* interstitial Ga in amorphous Ru72B28, initial guess: largest voids, structure relaxed, mean across sites: DFT (r2SCAN) (remark: not checked against measurements; a learned potential made the glass) formation energy in the Ga-rich limit (bulk Ga reference) 0.10 eV
* monoclinic ZrO2, N_O-Hf_Zr, charge +4, at a 3-fold site of O, C1 symmetry, local vibrational mode: the 2nd highest of 2, an asymmetric O-N-O stretch: RPBE at r2SCAN's lattice (remark: its lab check passed, but had no case like this) ν_harm 909 cm-1
* interstitial H near the interface of Al2O3 on In-terminated InAs(001), 2.1 Å into the InAs from interface 2, the lower cation-terminated (001) face of InAs against Al2O3, bonded to 1 As at charge +1, bonded to 1 In at charge -1: HISS (remark: one site in one model; includes a wider rearrangement of the stack; not converged with the cell's size; a charge may be bound only by the small cell; the same calculation in HSE06 missed its lab check) effective correlation energy U for defect charge q = 0 -0.84 eV
* gaseous BH(OEt), name: ethoxohydridoboron: binary-encounter-Bethe (BEB) theory on G0W0 levels//ωB97X-D3(BJ) (remark: not checked against measurements) total electron-impact ionization cross section Q_ion(50 eV) 9.01 Å², total electron-impact ionization cross section Q_ion(70 eV) 9.64 Å², total electron-impact ionization cross section Q_ion(100 eV) 9.46 Å², total electron-impact ionization cross section Q_ion(200 eV) 7.59 Å², total electron-impact ionization cross section Q_ion(500 eV) 4.49 Å², total electron-impact ionization cross section Q_ion(1000 eV) 2.73 Å²